{"formula": "the reaction Ru(Me-amd)(CO)2* → Ru(Me-amd)(CO)* + CO* on Ru(10-11)", "case": "Me-amd: N,N'-dimethylacetamidinate", "xc": "harmonic transition-state theory on RPBE//rev-vdW-DF2", "remark": "close to its periodic image, so may depend on the cell's size", "log10 of the reverse rate constant in s⁻¹ at 300 °C, per site at unit coverages": 12.5}
{"formula": "H-transfer step from adsorbed AlH3Br to the Mo(110) surface, AlH3Br* → AlH2Br* + H*", "xc": "harmonic transition-state theory on r2SCAN+rVV10//rev-vdW-DF2", "remark": "the same calculation in rev-vdW-DF2 missed its lab check on barriers", "log10 of the reverse rate constant in s⁻¹ at 300 °C, per site at unit coverages": 11.4}